RbCrS<sub>2</sub> [R3m], (10-10) biaxial strain, ε = +2% by rVV10+U -> total magnetic moment per atom 0.75 μB/atom
TiCrNiAl [F-43m] by AM05+SOC -> total magnetic moment per atom 0.39 μB/atom
MnGa<sub>4</sub> [Im-3m], (001) biaxial strain, ε = +2% by r2SCAN -> total magnetic moment per atom 0.00 μB/atom
CrRh<sub>2</sub>Sn [I4/mmm] by LDA -> total magnetic moment per atom 0.00 μB/atom